First-principles data

compound, case, method, intrinsic atomic orbital charge on Re [e], intrinsic atomic orbital charge on the F ligand [e], intrinsic atomic orbital charge on the hydroxide ligand [e], mean intrinsic atomic orbital charge per oxo ligand [e], intrinsic atomic orbital charge on the most positive H [e]
ReO₃F(OH)⁻ (aq), "distorted trigonal bipyramidal, singlet", ωB97M-V/SMD//B3LYP-D4 with no outer waters, 2.27, -0.69, -0.45, -0.71, 0.405